formula & symmetry & system & method & remark & result & measured \\
\hline
Ti$_2$MoN$_3$ & P$\bar{3}$m1 & - & LAK & - & density of states within about 0.2 eV of the Fermi level 0.484 states/eV per atom & - \\
Tl2HI & P4/mmm & at 1 GPa & revPBE & - & density of states within about 0.2 eV of the Fermi level 0.068 states/eV per atom & - \\
MnFeNi$_2$ & I$\bar{4}$m2 & uniaxial strain ε = -1.5% along [100] & DFT (PBEsol) & not the ground state; doubtful: the cells may be in different spin or electronic states, so their differences needn't come from the stated change & density of states within about 0.2 eV of the Fermi level 0.952 states/eV per atom; mean Fermi velocity 2.391 10⁵ m/s; spin polarisation near the Fermi level -20.88 %; largest spin moment on one atom 3.023 μB; energy relative to the unstrained cell 6.425 meV/atom; uniaxial stress, positive in tension -1.780 GPa & - \\
HfTi$_3$N$_4$ & R$\bar{3}$m & - & DFT (PBEsol) & - & density of states within about 0.2 eV of the Fermi level 0.372 states/eV per atom & - \\
PbSi$_3$C$_2$Ge$_2$ & Cmm2 & pressurized to 5 GPa & DFT-LDA & - & density of states within about 0.2 eV of the Fermi level 0.256 states/eV per atom & - \\
TaCrCN & Pmm2 & pressurized to 4 GPa & revPBE & doubtful & density of states within about 0.2 eV of the Fermi level 0.183 states/eV per atom; mean Fermi velocity 2.809 10⁵ m/s & - \\
In$_2$GaSeS$_3$ & P3m1 & - & DFT (PBE) & - & density of states within about 0.2 eV of the Fermi level 0.426 states/eV per atom & - \\
Mo$_2$Ru & Fm$\bar{3}$m & with the lattice vectors of Mo$_2$Co & DFT-LDA & - & density of states within about 0.2 eV of the Fermi level 0.972 states/eV per atom; mean Fermi velocity 4.918 10⁵ m/s & - \\
PdAl & Pm$\bar{3}$m & with the lattice vectors of NiAl & DFT (PBEsol) & - & density of states within about 0.2 eV of the Fermi level 0.280 states/eV per atom; mean Fermi velocity 10.93 10⁵ m/s & - \\
Na$_2$TiWO$_6$ & P4/mmm & - & r2SCAN+rVV10 & - & density of states within about 0.2 eV of the Fermi level 0.065 states/eV per atom & - \\
MoTiTe$_4$ & P$\bar{3}$m1 & with the lattice vectors of HfTiTe$_4$ & rev-vdW-DF2 & - & density of states within about 0.2 eV of the Fermi level 0.588 states/eV per atom & - \\
kagome iron germanide & - & sheared by +1.2% between the [0001] and [1$\bar{1}$00] axes & DFT (PBE) & - & density of states within about 0.2 eV of the Fermi level 0.705 states/eV per atom; spin polarisation near the Fermi level -41.92 %; largest spin moment on one atom 1.536 μB & unstrained FeGe (hexagonal, P6/mmm): ordered moment = 1.67 μB (for Fe, 4.2 K) \\
HfZrSe$_3$Te & P3m1 & +1% isotropic strain within the (0001) plane & DFT-LDA & - & density of states within about 0.2 eV of the Fermi level 0.189 states/eV per atom & - \\
1T-titanium diselenide & - & under biaxial strain of +3% in the (0001) plane, other dimensions fixed & PBE+D3(BJ) & - & density of states within about 0.2 eV of the Fermi level 0.296 states/eV per atom; mean Fermi velocity 3.485 10⁵ m/s; energy relative to the unstrained cell 15.04 meV/atom; mean in-plane stress, positive in tension 3.957 GPa & - \\
PdZnAl & F$\bar{4}$3m & - & rSCAN & - & density of states within about 0.2 eV of the Fermi level 0.389 states/eV per atom; mean Fermi velocity 10.76 10⁵ m/s & - \\
CrAs & P63/mmc & - & DFT (r2SCAN) & - & density of states within about 0.2 eV of the Fermi level 0.493 states/eV per atom; mean Fermi velocity 4.300 10⁵ m/s; spin polarisation near the Fermi level 62.26 %; largest spin moment on one atom 3.108 μB & CrAs (MnP type, Pnma): ordered moment = 1.7 μB (for Cr, double-helical magnetic order) \\